compound	space group	case	theory	remark	result
Au5Sn	R32	Mn substituting for Au (next to 9 Au and 3 Sn), 1 in 20	HSE	-	spin polarisation near the Fermi level -8.51 %; largest spin moment on one atom 4.613 μB
Co1 Ni1 Pd1 Pt1	I-4m2, #119	(1 0 0)-oriented surface, 5.6 Å thin film	HSE	doubtful	spin polarisation near the Fermi level -30.39 %
FeTaTe3	P21/m	sheet, 2 layers	BEEF-vdW	doubtful	spin polarisation near the Fermi level 1.33 %
L10 NiPt	-	Cd on the Pt site (Cd_Pt), dopant: Cd, 6.25%	GGA-PBEsol	doubtful	spin polarisation near the Fermi level -32.21 %; net spin moment of the cell 14.77 μB; largest spin moment on one atom 0.660 μB
Co2 Ge1 Mn1	Fm-3m, #225	-	SOGGA	doubtful: the average over energy may be far from the value at the Fermi level itself, and can even change the other way	spin polarisation near the Fermi level 65.78 %
Co2Ni	-	(001) film, about 10 Å thick ({100} on the underlying cubic axes), with Fe for the outermost Co	GGA-PBEsol	doubtful	spin polarisation near the Fermi level -75.94 %
FeCoNi	-	(001) film, about 11 Å thick (on the ordered crystal's own axes), with Al for the outermost Fe	GGA-PBEsol	-	spin polarisation near the Fermi level -48.09 %; largest spin moment on one atom 2.450 μB
GdP	Fm-3m	(110) surface, 10.0 Å film	r²SCAN	doubtful	spin polarisation near the Fermi level 48.27 %